Simulation summary

DD-PBE0 on HSE06 geometries predicts that O on N's site next to Si on B's site in BN [F-43m] (charge +1, spin 1/2, about Cs symmetry, nucleus: B with 4 N at 1.53 to 1.57 Å, 2.51 Å from the atom with the most spin, mean of 2 alike) (remark: this charge is never the stable one) has an isotropic ¹¹B hyperfine coupling a of 11.3 MHz, an axial ¹¹B hyperfine coupling b (A∥ = a + 2b) of 0.94 MHz, a quadrupole coupling eQVzz/h of ¹¹B of 0.49 MHz and a net spin on the atom (in its Voronoi cell) of 0.018 electrons.